DFT results

Crystal, Case, Theory, Remark, "σ_ion (total, electron impact, 10 eV) [Å²]", "σ_ion (total, electron impact, 12 eV) [Å²]", "σ_ion (total, electron impact, 15 eV) [Å²]", "σ_ion (total, electron impact, 20 eV) [Å²]", "σ_ion (total, electron impact, 30 eV) [Å²]", "σ_ion (total, electron impact, 50 eV) [Å²]"
gaseous PdI, name: palladium monoiodide, binary-encounter-Bethe (BEB) theory on Hartree-Fock orbitals with an ωB97M-V threshold, not checked against measurements; its ionization threshold is unsure; Hartree-Fock's electronic state may differ from DFT's, 0.775, 2.15, 4.09, 6.74, 9.65, 11.3